Calculated properties

Q: What does r²SCAN give for Sc2Au6In (No. 12)?
A: The volume is 19 Å³ per atom.

Task: estimate the r²SCAN result for HfTiNbN3 (11-20) (No. 156) (4.6 Å film).
Answer: mean distance to the nearest neighbour 2.083 Å, distance between the film's outermost nuclei 3.174 Å and shortest distance between two atoms 2.006 Å

Task: estimate the r²SCAN+rVV10 result for F-site O (1-fold site) in palladium(IV) fluoride (No. 43) (12.5% O).
Answer: net spin moment of the cell 1 μB and largest spin moment on one atom 0.835 μB

Task: estimate the r²SCAN result for Mg4La2NiAu (No. 38).
Answer: volume 24 Å³ per atom

Q: What does GGA-PBEsol give for ordered Mg0.4Cd0.2Zn0.4Se (1 0 0) (No. 119) (6.2 Å film)?
A: The electron affinity is 3.8 eV.

Task: estimate the GGA-PBEsol result for SrZn2 (11-20) (No. 194) (8.7 Å film).
Answer: work function 3.2 eV

Q: What does r²SCAN+rVV10 give for Co-site Mn in Sr2CoTeO6 (No. 14) (1 in 4)?
A: The net spin moment of the cell is 14 μB and the largest spin moment on one atom is 4.261 μB.

Task: estimate the r²SCAN result for Cl substituting for S in CrS2 (Pa-3) (6.25% Cl).
Answer: density of states within about 0.4 eV of the Fermi level 0.176 states/eV per atom, spin polarisation near the Fermi level 46.99 %, net spin moment of the cell 17.28 μB and largest spin moment on one atom 2.892 μB

Q: What does HSE give for O-site Cl in rutile plumbic oxide (1 in 16)?
A: The computed gap between filled and empty levels is 0.000 eV.

Q: What does r²SCAN+D4 give for ordered Cd0.5Zn0.5Te (No. 160)?
A: The computed widest gap near the Fermi level is 1.261 eV and the computed gap between filled and empty levels is 1.261 eV.

Task: estimate the r²SCAN result for La2PtPdP2 (No. 38).
Answer: density of states within about 0.4 eV of the Fermi level 0.344 states/eV per atom

Task: estimate the r²SCAN result for Li2BaSiTe4 (1 0 0) (No. 121) (11.2 Å film).
Answer: electron affinity 4.1 eV

Task: estimate the r²SCAN result for a neutral native Au interstitial in Sr2Au3Ga6 (No. 157) (33-atom cell).
Answer: largest shift of a host atom 0.571 Å

Q: What does BLYP give for Au2SnBi (1 0 0) (No. 59) (11.0 Å film) (remark: doubtful)?
A: The density of states within about 0.2 eV of the Fermi level is 0.425 states/eV per atom.

Task: estimate the r²SCAN+SOC result for the neutral Ge vacancy in Ti3Ir2Ge3 (No. 189) (24-atom cell) (remark: doubtful: the average over energy may be far from the value at the Fermi level itself, and can even change the other way).
Answer: density of states within about 0.4 eV of the Fermi level 0.634 states/eV per atom

Q: What does rigid-ion Morse (force field) give for ordered Sn0.5Ge0.5O2 (No. 47)?
A: The volume is 11 Å³ per atom.